DFT results

Task: estimate the r²SCAN+rVV10 result for the reaction GeH4(g) → GeH3* + H* (dissociative adsorption; GeH3 goes to the Ge atom and H to the Si atom) at the two atoms of one dimer (bare Si and bare Ge) on otherwise H-covered Si(001)-2×1 (2.36 nm² cell) (remark: not checked against measurements).
Answer: energy of adsorption before reaction, with negative values for bound states -0.39 eV and energy of the product relative to the separated reactants -2.26 eV

Task: estimate the RPBE//r²SCAN+rVV10 result for the etch step (*Ge)2(*GeCl)SiCl + Cl2(g) → (*Ge)2SiCl2 + *GeCl2 (Cl2 breaking the Si-Ge dimer bond; Ge in place of three of the site's Si neighbours) on Si(100)-(2×1) surface with every surface dimer terminated by one Cl per atom (1.18 nm² cell) (remark: not checked against measurements).
Answer: energy of adsorption before the reaction step (negative if bound) 0.12 eV, E(product) − E(separated reactants) 0.19 eV and E_rxn at the lowest-energy site found, separated reactants → product 0.01 eV

Q: What does r²SCAN+rVV10 give for the ligand transfer F* + SiCl4 → Cl* + SiFCl3, which hands Cl to a top La atom (originally bonded to 9 F; already with 2 Cl in place of as many F) on (0001) surface of LaF3 (1.33 nm² cell) (remark: not checked against measurements)?
A: The energy of adsorption before the reaction step (negative if bound) is -0.65 eV.

Task: estimate the HSE06-D3(BJ)//r²SCAN+rVV10 result for the ligand transfer F* + Si(CH3)3(NMe2) → NMe2* + SiF(CH3)3, which hands NMe2 to a top Si atom (originally bonded to 3 O and 1 F) on F-covered α-cristobalite SiO2(101), 4.9 F per nm² (1.63 nm² cell) (remark: not checked against measurements).
Answer: energy of adsorption before the reaction step (negative if bound) -0.49 eV, net reaction energy including product desorption, relative to the separated reactants -0.45 eV, reaction energy before product desorption, relative to the separated reactants -0.89 eV and energy of the desorbed gaseous product relative to its adsorbed state 0.44 eV

Q: What does HSE06-D3(BJ)//r²SCAN+rVV10 give for the reaction Mg(C5H5)2(g) + H* → MgC5H5* + C5H6(g) (exchange with a surface group; the molecule's C atom bonds to the surface group's H atom, and the rest of the molecule stays on the surface) at a surface N atom on H-terminated AlN(000-1) (H on three top atoms in four, 1.00 nm² cell) (remark: not checked against measurements)?
A: The energy of adsorption before reaction, with negative values for bound states is -1.07 eV, the overall reaction energy, from separated reactants to separated products is -0.28 eV and the reaction energy ΔE, separated reactants → adsorbed products (before desorption) is 0.09 eV.

Task: estimate the r²SCAN+rVV10 result for the reaction Ge2H6(g) → GeH3* + GeH3* (dissociative adsorption) at the two atoms of one dimer (bare Si and bare Si) on hydrogen-covered Si(001)-(2×1) surface, apart from the reaction site, with one antimony atom directly underneath that site (2.36 nm² cell) (remark: not checked against measurements).
Answer: energy of adsorption before reaction, with negative values for bound states -0.41 eV and energy of the product relative to the separated reactants -1.70 eV

Task: estimate the r²SCAN+rVV10 result for the reaction O-H* + AlCl3 → O-AlCl2* + HCl (first ligand exchange) on amorphous HfO2 with 6.7 OH/nm² (1.19 nm² cell) (remark: not checked against measurements; a more strongly bound state lies off this path; one patch of a glass that a learned potential made).
Answer: energy of adsorption before reaction, with negative values for bound states -2.78 eV

Q: What does HSE06-D3(BJ)//r²SCAN+rVV10 give for the reaction AlCl3(g) + NH2* → NH(AlCl2)* + HCl(g) (exchange with a surface group; the two bonds swap partners) at a surface Ga atom on H/GaN(0001), with the reaction site excluded from the H coverage (H on three top atoms in four, a neighbouring Ga bears H, 1.05 nm² cell) (remark: not checked against measurements; the surface rearranged as it relaxed)?
A: The energy of adsorption before reaction, with negative values for bound states is -2.91 eV, the overall reaction energy, from separated reactants to separated products is -0.65 eV, the reaction energy ΔE, separated reactants → adsorbed products (before desorption) is -0.93 eV and the energy needed to release the adsorbed product into the gas phase is 0.28 eV.

Q: What does HSE06-D3(BJ)//r²SCAN+rVV10 give for the etch step (*Ge)3GeH + H2(g) → (*Ge)2GeH2 + *GeH (H2 breaking the Ge-Ge back bond) on Ge(111):H (1 H per top Ge) (1.25 nm² cell) (remark: not checked against measurements)?
A: The energy change on adsorption of the intact reactant (negative if bound) is -0.05 eV and the E(product) − E(separated reactants) is 1.04 eV.

Q: What does ωB97M-V//r²SCAN+rVV10 give for the reaction O-Zr(NMe2)3* + O3 → O-Zr(NMe2)2(NMeCH2-OOOH)* (oxidant's insertion; following O-H* + Zr(NMe2)4 → O-Zr(NMe2)3* + HNMe2; the grafted Zr is bonded to two O of the surface) on hydroxylated monoclinic ZrO2(-111), with 4.5 bridging OH per nm² (1.33 nm² cell) (remark: not checked against measurements; an electron probably moves on adsorption; the surface has already gained unpaired spins)?
A: The energy of adsorption before reaction, with negative values for bound states is -1.37 eV.

Q: What does HSE06-D3(BJ)//r²SCAN+rVV10 give for the reaction C3H8(g) → CH(CH3)2* + H* (dissociative adsorption; CH(CH3)2 goes to the Si atom and H to the C atom) at an atom of a step's edge and the lower terrace's nearest (bare Si and bare C) on otherwise H-terminated 4H-SiC(000-1) with bilayer steps (2.62 nm² cell) (remark: not checked against measurements)?
A: The energy of adsorption before reaction, with negative values for bound states is -0.43 eV and the energy of the product relative to the separated reactants is -2.85 eV.

Q: What does r²SCAN+rVV10 give for the reaction Ge2H6(g) → GeH3* + GeH3* (dissociative adsorption) at the two atoms of one dimer (bare Ge and bare Ge) on pseudomorphic Si0.75Ge0.25(001)-2×1 on the Si lattice (−1.0% strain), with co-adsorbed H on sites surrounding the reaction site (2.36 nm² cell) (remark: not checked against measurements; one random arrangement of the alloy)?
A: The energy of adsorption before reaction, with negative values for bound states is -0.52 eV and the energy of reaction from isolated reactants to product, at the best site identified is -2.21 eV.

Task: estimate the r²SCAN+rVV10 result for the etch step HCl(g) → Cl (on 1 Ga) + H (on 1 As) (HCl splitting its H-Cl bond, starting over Ga and As) on pristine In0.5Ga0.5As(110) (1.46 nm² cell) (remark: not checked against measurements; the alloy is an ordered stand-in).
Answer: energy change on adsorption of the intact reactant (negative if bound) -0.49 eV, E(product) − E(separated reactants) -1.11 eV and energy of the same dissociation (from the separated reactants to its lowest product found, which may be bonded otherwise than in the equation) -1.31 eV

Q: What does rev-vdW-DF2//r²SCAN+rVV10 give for the etch step HBr(g) → Br (on 1 In) + H (on 1 P) (HBr splitting its H-Br bond, starting over In and P) on bare InP(110) (1.47 nm² cell) (remark: not checked against measurements)?
A: The energy of adsorption before the reaction step (negative if bound) is -0.35 eV, the E(product) − E(separated reactants) is -1.44 eV and the energy of reaction ΔEr for the same dissociation to the most energetically favorable product found (referenced to separated reactants, bonding not necessarily as written) is -1.56 eV.

Q: What does rev-vdW-DF2//r²SCAN+rVV10 give for the etch step CHF3(g) → CHF2 (on 1 O) + F (on 2 Zn) (CHF3 breaking its C-F bond) on clean w-ZnO(10-10) (1.34 nm² cell) (remark: not checked against measurements)?
A: The energy change on adsorption of the intact reactant (negative if bound) is -0.43 eV and the E(product) − E(separated reactants) is -0.91 eV.

Task: estimate the HSE06-D3(BJ)//r²SCAN+rVV10 with a ωB97M-V cluster correction result for the etch step (*N)2(*NH)SnF + HF(g) → (*N)2SnF2···*NH2 (HF adding across the Sn-N back bond (to *NH); Sn in place of the reacting Si atom) on β-Si3N4(0001) surface with 6.0 NH2 groups and 6.0 NH groups per nm² (1.50 nm² cell) (remark: not checked against measurements).
Answer: energy change on adsorption of the intact reactant (negative if bound) -0.74 eV and E(product) − E(separated reactants) -1.13 eV

Q: What does r²SCAN+rVV10 give for the etch step CCl4(g) → CCl3 (near the surface, with no covalent bond to it) + Cl (on 1 Ti), where the CCl3 is held as a cation (CCl4 breaking its C-Cl bond) on bare anatase TiO2(101) (1.16 nm² cell) (remark: not checked against measurements)?
A: The energy of adsorption before the reaction step (negative if bound) is -0.60 eV and the E(product) − E(separated reactants) is 0.47 eV.

Q: What does HSE06-D3(BJ)//r²SCAN+rVV10 give for the ligand transfer O* + NbF5 → O-NbF4* + F*, which hands F to a top Mg atom (originally bonded to 5 O) on bare MgO(100) (1.41 nm² cell) (remark: not checked against measurements)?
A: The energy of adsorption before the reaction step (negative if bound) is -3.31 eV and the E(product) − E(separated reactants) is -0.68 eV.

Task: estimate the r²SCAN+rVV10 result for the reaction O-Ta(NMe2)4* + H2O → O-Ta(NMe2)3(OH)* + HNMe2 (co-reactant's ligand exchange; following O-H* + Ta(NMe2)5 → O-Ta(NMe2)4* + HNMe2; the grafted Ta is bonded to two O of the surface) on amorphous InGaZnO4 with 6.9 OH per nm² (1.16 nm² cell) (remark: not checked against measurements; one patch of a glass that a learned potential made).
Answer: energy of adsorption before reaction, with negative values for bound states -0.91 eV, overall reaction energy, from separated reactants to separated products -0.68 eV, reaction energy ΔE, separated reactants → adsorbed products (before desorption) -0.93 eV and energy needed to release the adsorbed product into the gas phase 0.25 eV

Q: What does r²SCAN+rVV10 give for the reaction SiH2Cl2(g) → SiHCl2* + H* (dissociative adsorption) at the two atoms of one dimer (bare Si and bare Si) on clean silicon (001) 2×1 surface with one phosphorus atom in the nearest like top-layer site not bonded to the site (2.36 nm² cell) (remark: not checked against measurements)?
A: The energy of adsorption before reaction, with negative values for bound states is -0.46 eV and the energy of the product relative to the separated reactants is -2.42 eV.